First-principles data

Task: estimate the HSE06 ΔSCF on r2SCAN geometries result for a random atom in amorphous In-Ga-Zn oxide (In:Ga:Zn = 2:1:2) (defect-free) (remark: not checked against measurements; a learned potential made the glass).
Answer: mean O 1s core-level binding-energy shift over 56 sites (relative to the O mean in the defect-free film) -0.05 eV, O 1s core-level shift (CLS) from the mean O 1s BE of the defect-free film, minimum across 56 sites -0.77 eV, O 1s BE shift vs. the defect-free film's O mean (highest of 56 sites) 0.81 eV, dispersion (1 s.d.) of oxygen 1s core-level shifts among 56 sites 0.40 eV and average O 1s binding energy of the 5 sites bonded to 2 Ga and 1 Zn minus the average for O in the defect-free film 0.29 eV